HSE06 run on MoPo2 (P63/mmc) finished: calculated Eg^dir = 1.24 eV